Calculated properties

Formula  Case  Functional  Remark  Result
antiparallel bilayer of WSi2N4 on MoSi2N4 midway between AbBcBbA BaAcAaB and AbBcBbA CbBaBbC stacking  stacking listed bottom to top, anions in uppercase, layers strained to a common in-plane lattice constant  optB86b-vdW  not checked against measurements; sensitive to the choice of valence shells  energy relative to AbBcBbA BaAcAaB stacking 31.91 meV per unit cell; interlayer spacing between the facing atomic planes 3.078 Å
antiparallel bilayer of MoSi2N4 in AbBcBbA CbBaBbC stacking  atomic planes listed from the bottom, A/B/C for anions and a/b/c for cations  HSE06-D3(BJ) on r²SCAN+rVV10 geometries  not checked against measurements; sensitive to the layer spacing, which this method didn't relax  energy relative to AbBcBbA BaAcAaB stacking 56.76 meV per unit cell